Calculated properties

[PBEsol+DMFT at 600 K] magnesium manganese titanium oxide Mg2MnTi3O8 (R3m, #160), double counting: following, bands: pbesol, kelvin: 600: sensitivity of the electrical resistivity to a factor-of-ten decrease in the assumed scattering rate = 46 %
[r2SCAN meta-GGA] FeCo6Cu intermetallic (Fm-3m, #225): magnetization M = 1.7 μ_B/atom